BaLaNO (R3m), -2.4% biaxial strain in the (0001) plane, other dimensions held
functional: GGA-PBEsol
average electron effective mass: 0.70 m0

Sc2VPO8 (I-4m2), at 6 GPa
functional: HSE
average electron effective mass: 1.47 m0

C₄OS₅ (Pc), under an applied pressure of 4 GPa
functional: HSE06+D3
average electron effective mass: 1.30 m0

SO₂ (Aea2), under an applied pressure of 0.5 GPa
functional: rev-vdW-DF2
average electron effective mass: 2.32 m0

C₅H₅ClIAs (P2₁/m)
functional: r2SCAN+D3(BJ)
remark: doubtful
average electron effective mass: 1.67 m0

Pb₂AuO₂I (R3̄m)
functional: LDA
average electron effective mass: 0.43 m0

MgAg2C2O6 (P-3)
functional: r2SCAN+rVV10
average electron effective mass: 0.64 m0

Cd₃Pb₅O₈ (Cm)
functional: GGA-PBEsol
average electron effective mass: 1.02 m0

SiCl4 (I-43m), at 1.5 GPa
functional: rev-vdW-DF2
average electron effective mass: 0.74 m0

NbReSe₄ (Pm)
functional: vdW-DF
remark: doubtful
average electron effective mass: 2.29 m0

ordered CuAl₀.₂₅Ga₀.₇₅O₂ (P1)
functional: r²SCAN
average electron effective mass: 0.61 m0

CClN (I4mm), at 1.5 GPa
functional: r²SCAN
average electron effective mass: 1.16 m0